Calculated properties

CuAgAl2C2O2Cl8 (P1), +1.5% uniaxial strain along [010] by r2SCAN+D3(BJ) -> V/N 23.8 Å^3/atom
AgAuCaLa (F4̄3m) by GGA-PBEsol -> V/N 24.7 Å^3/atom
Pd₂YLaO₅ (Pm) by GGA-PBEsol -> V/N 13.0 Å^3/atom
Pt₇Sb (Fm3̄m) by PET-OMat-S (machine-learned potential) -> V/N 16.2 Å^3/atom